thermal ALD MoSi2 from Mo(PF3)6 + Si3H8 (in that order) on Mo/Si-terminated tetragonal MoSi2(110), doses: 10 Pa for 2 s then 100 Pa for 10 s, with 5 s purges / a mean-field microkinetic model on rev-vdW-DF2 (worse than guessing on published processes) (remark: this model missed its lab check; no growth of MoSi2; that may be false, as this functional puts deposition too far uphill) / net per-cycle Mo growth at 100 °C 0.00 atoms/nm² / net per-cycle Si growth at 100 °C 0.00 atoms/nm² / net per-cycle Mo growth at 200 °C 0.00 atoms/nm² / net per-cycle Si growth at 200 °C 0.00 atoms/nm² / net per-cycle Mo growth at 300 °C 0.00 atoms/nm² / net per-cycle Si growth at 300 °C 0.00 atoms/nm²
thermal atomic layer deposition of Mo5Si3 from Mo(C6H6)2 followed by SiH3Cl on the Si-terminated Mo5Si3(110) surface, doses: 10 Pa for 2 s then 100 Pa for 10 s, with 5 s purges / a mean-field microkinetic model on r2SCAN+rVV10//rev-vdW-DF2 (worse than guessing on published processes) (remark: this model missed its lab check; the model has no sink for the precursor's carbon, so any that stays limits growth; no growth of Mo5Si3; that may be false, as this functional puts deposition too far uphill; the lack of growth may be false, as a ligand can't leave in the model) / net per-cycle Mo growth at 100 °C 0.00 atoms/nm² / net per-cycle Si growth at 100 °C 0.00 atoms/nm²